First-principles data

amorphous In-Ga-Zn oxide (In:Ga:Zn = 2:1:1), O atom (bonded to 2 In and 1 Ga; 3.51 Å from the defect) at an O vacancy with one H 2.3 Å away (charge -1; as H on metal; the missing O was bonded to 1 In and 2 Ga; the metals nearest to the vacant site are Ga at 1.7 Å, In at 1.7 Å, Ga at 2.2 Å, Zn at 3.2 Å and In at 3.2 Å)
functional: DFT-r2SCAN
remark: such values missed their lab check; a learned potential made the glass; it may ionize in a larger cell; metals trap two of the electrons, and in HSE06 such forms are almost never as stable as charge +1
quadrupole coupling C_Q of ¹⁷O: 5.25 MHz
field-gradient asymmetry η: 0.34

amorphous In-Ga-Zn oxide (In:Ga:Zn = 2:1:3), O atom (bonded to 2 In and 1 Zn; 3.28 Å from the defect) at interstitial H (charge +1; as a hydroxyl; nearest metals In at 2.6 Å, Ga at 2.6 Å, In at 2.7 Å, In at 3.1 Å and In at 3.2 Å)
functional: HSE06 on r2SCAN geometries
remark: such values missed their lab check; a learned potential made the glass; includes a lasting rearrangement of the glass
quadrupole coupling C_Q of ¹⁷O: 5.10 MHz

amorphous indium-zinc oxide (1:2 In:Zn), O atom (bonded to 2 In and 2 Zn; 3.46 Å from the defect) at interstitial H (charge -1; as a hydroxyl; nearest metals In at 2.4 Å, Zn at 2.5 Å, Zn at 2.5 Å, In at 2.6 Å and Zn at 3.4 Å)
functional: HSE06 on r2SCAN geometries
remark: such values missed their lab check; a learned potential made the glass; it may ionize in a larger cell; metals trap two of the electrons, and in HSE06 such forms are almost never as stable as charge +1
quadrupole coupling C_Q of ¹⁷O: -1.35 MHz

amorphous 3:2:1 indium-gallium-zinc oxide, O atom (bonded to 2 In, 1 Ga and 1 Zn; to 2 In and 1 Ga without the defect; 3.84 Å from the defect) at an O vacancy (charge 0; the missing O was bonded to 1 In, 1 Ga and 2 Zn; nearest metals Ga at 1.7 Å, Zn at 2.0 Å, In at 2.4 Å, Zn at 2.5 Å and Ga at 3.2 Å)
functional: DFT-r2SCAN
remark: such values missed their lab check; a learned potential made the glass
quadrupole coupling C_Q of ¹⁷O: -1.91 MHz
field-gradient asymmetry η: 0.84

amorphous In-Ga-Zn oxide (In:Ga:Zn = 1:2:1), O atom (bonded to 4 In; 3.43 Å from the defect) at interstitial H (charge +1; as a hydroxyl; nearest metals Zn at 2.4 Å, Ga at 2.4 Å, In at 2.6 Å, In at 2.6 Å and In at 2.7 Å)
functional: DFT-r2SCAN
remark: such values missed their lab check; a learned potential made the glass
quadrupole coupling C_Q of ¹⁷O: -2.21 MHz
field-gradient asymmetry η: 0.22

amorphous In-Zn oxide (In:Zn = 1:5), O atom (bonded to 1 In and 3 Zn at 2.00 to 2.24 Å), defect-free, quenched sample 5
functional: DFT-r2SCAN
remark: such values missed their lab check; a learned potential made the glass
quadrupole coupling C_Q of ¹⁷O: -3.91 MHz
field-gradient asymmetry η: 0.71

amorphous gallium-zinc oxide (2:1 Ga:Zn), O atom (bonded to 1 Ga and 2 Zn at 1.81 to 2.03 Å), quenched sample no. 6, free of defects
functional: DFT-r2SCAN
remark: such values missed their lab check; a learned potential made the glass
quadrupole coupling C_Q of ¹⁷O: 4.00 MHz
field-gradient asymmetry η: 0.73

amorphous gallium-zinc oxide (1:5 Ga:Zn), O atom (bonded to 1 Ga and 3 Zn; 3.22 Å from the defect) at interstitial H (charge -1; as a hydroxyl; nearest metals Zn at 2.3 Å, Zn at 2.5 Å, Zn at 2.8 Å, Zn at 3.0 Å and Zn at 3.4 Å)
functional: HSE06 on r2SCAN geometries
remark: such values missed their lab check; a learned potential made the glass; metals trap two of the electrons, and in HSE06 such forms are almost never as stable as charge +1; includes a lasting rearrangement of the glass
quadrupole coupling C_Q of ¹⁷O: 1.37 MHz

amorphous 1:4:1 indium-gallium-zinc oxide, O atom (bonded to 1 In, 1 Ga and 1 Zn; 3.74 Å from the defect) at an O vacancy (charge 0; the missing O was bonded to 1 In and 2 Ga; nearest metals Ga at 1.3 Å, In at 1.9 Å, Ga at 2.0 Å, Zn at 3.3 Å and Ga at 3.4 Å)
functional: LAK on r2SCAN geometries
remark: such values missed their lab check; a learned potential made the glass
quadrupole coupling C_Q of ¹⁷O: 5.17 MHz

InGaZnO4 in the amorphous phase, O atom (bonded to 2 In and 1 Ga; 2.79 Å from the defect) at an O vacancy holding one H (charge -1; as H on metal; the missing O was bonded to 2 Ga and 1 Zn; nearest metals Ga at 1.5 Å, Ga at 1.5 Å, Zn at 2.0 Å, Zn at 3.8 Å and In at 3.8 Å)
functional: DFT-r2SCAN
remark: such values missed their lab check; a learned potential made the glass; metals trap two of the electrons, and in HSE06 such forms are almost never as stable as charge +1
quadrupole coupling C_Q of ¹⁷O: 4.42 MHz
field-gradient asymmetry η: 0.33

amorphous Ga-Zn oxide (Ga:Zn = 1:2), O atom (bonded to 1 Ga and 3 Zn; 3.23 Å from the defect) at an O vacancy (charge 0; the missing O was bonded to 2 Ga and 1 Zn; nearest metals Zn at 1.5 Å, Ga at 1.9 Å, Ga at 2.4 Å, Zn at 3.2 Å and Zn at 3.4 Å)
functional: LAK on r2SCAN geometries
remark: such values missed their lab check; a learned potential made the glass
quadrupole coupling C_Q of ¹⁷O: -1.87 MHz

amorphous indium-gallium oxide (1:2 In:Ga), O atom (bonded to 2 In and 1 Ga; 3.62 Å from the defect) at an O vacancy (charge 0; the missing O was bonded to 3 In and 1 Ga; nearest metals In at 1.7 Å, Ga at 2.1 Å, In at 2.3 Å, In at 2.4 Å and Ga at 3.0 Å)
functional: HSE06 on r2SCAN geometries
remark: such values missed their lab check; a learned potential made the glass
quadrupole coupling C_Q of ¹⁷O: 4.49 MHz